{"compound": "single Hf atom on S-deficient freestanding monolayer 1T-TiS2, one S atom removed from the top surface", "method": "RPBE on r2SCAN+rVV10 geometries", "remark": "the same calculation in r2SCAN+rVV10 missed its lab check; the atom pulls one of the sheet's from its place", "binding energy (at its deepest site, against the free atom, positive if bound) [eV]": 5.80, "energy relative to the free atom (at the transition state for passing through) [eV]": -4.58, "energy relative to an adatom on the pristine sheet (at its deepest site) [eV]": 0.20, "energy relative to an adatom on the pristine sheet (at the transition state for passing through) [eV]": 1.43}
{"compound": "amorphous In-Ga-Zn-O (In:Ga:Zn = 1:1:2)", "system": "Zn atom (bonded to 5 O; 2.93 Å from the defect) at an O vacancy holding one H (charge -1; as H on metal; the missing O was bonded to 1 In, 1 Ga and 2 Zn; nearest metals In at 1.6 Å, Ga at 1.6 Å, Zn at 2.5 Å, Ga at 2.9 Å and Zn at 2.9 Å)", "method": "DFT-r2SCAN", "remark": "not checked against measurements; a learned potential made the glass; metals trap two of the electrons, and in HSE06 such forms are almost never as stable as charge +1; without the cell's charged background, about 0.2 eV higher per unit of positive charge; with the core hole its sign may differ", "initial-state Zn 1s binding-energy shift (relative to its element's mean in the defect-free film) [eV]": 0.04, "initial-state Zn 1s binding-energy shift (relative to the same atom without the defect) [eV]": -0.10}